DFT results

CrAu6In in P4/mmm, spins alternating (110) planes by r²SCAN → average DOS within approximately ±0.4 eV of the Fermi level 0.346 states/eV per atom, maximum local spin moment 3.995 μB, energy referenced to the state obtained from a ferromagnetic (FM) initial guess -5.57 meV per Cr atom
triclinic S2Sb9Se4 in P-1 by BEEF-vdW → average DOS within approximately ±0.4 eV of the Fermi level 0.337 states/eV per atom
orthorhombic Hg5Se4SnTe2 in Pmm2 by HSE06 → average DOS within approximately ±0.4 eV of the Fermi level 0.307 states/eV per atom
IrNi3Ru6Al2 in P3m1 by LDA (VWN) → average DOS within approximately ±0.4 eV of the Fermi level 1.247 states/eV per atom
cubic CdNiPdSc in P-43m by GGA-PBEsol → average DOS within approximately ±0.4 eV of the Fermi level 0.564 states/eV per atom, energy relative to the ordered F-43m structure 22.42 meV per atom
hexagonal GeN2Ti3 in P63/mmc, -0.75% biaxial strain in the (11-20) plane by MS0 → average DOS within approximately ±0.4 eV of the Fermi level 0.428 states/eV per atom
pyrochlore Mo2O7Y2, +0.8% uniaxial strain along [001] by GGA-PBEsol → average DOS within approximately ±0.4 eV of the Fermi level 0.303 states/eV per atom, spin polarisation near the Fermi level 83.80 %, maximum local spin moment 1.075 μB, ΔE vs. the undeformed cell 0.540 meV per atom, uniaxial stress (tension positive) 1.917 GPa
Hf4Se7Te in P3m1, on the lattice of Pt4Se7Te by optB88-vdW → average DOS within approximately ±0.4 eV of the Fermi level 0.194 states/eV per atom
orthorhombic Co2Hf3Si5Ti2 in Pmm2 by r²SCAN → average DOS within approximately ±0.4 eV of the Fermi level 0.625 states/eV per atom
Ba4BiO6 in R-3c, -2.4% biaxial strain in the (10-10) plane by r2SCAN+D3(BJ)-ATM → average DOS within approximately ±0.4 eV of the Fermi level 0.235 states/eV per atom
Ag2As2S7 in C2/m by WC → average DOS within approximately ±0.4 eV of the Fermi level 0.712 states/eV per atom
monoclinic Mo2V3W6 in C2/m by LDA → average DOS within approximately ±0.4 eV of the Fermi level 0.519 states/eV per atom
monoclinic Ge4PdPt3Zr4 in Pm by LDA (remark: doubtful: the average over energy may be far from the value at the Fermi level itself, and can even change the other way) → average DOS within approximately ±0.4 eV of the Fermi level 0.310 states/eV per atom
orthorhombic AsP3Sc2Zr6 in Amm2 by WC → average DOS within approximately ±0.4 eV of the Fermi level 0.616 states/eV per atom
MnNb2S4Se2 in P3m1, spins alternating (10-10) planes by HSE06 → average DOS within approximately ±0.4 eV of the Fermi level 0.268 states/eV per atom, maximum local spin moment 3.603 μB
In3HfRh8 in P3m1 by BEEF-vdW → average DOS within approximately ±0.4 eV of the Fermi level 0.954 states/eV per atom